compound & symmetry & case & theory & magnetization M [μ_B/atom] \\
\hline
Ca$_4$VCr$_2$O$_{10}$ & Cm & - & PBE+U & 0.3 \\
Li2Mn3GaO8 & R-3m & at 4 GPa & PBEsol & 0.6 \\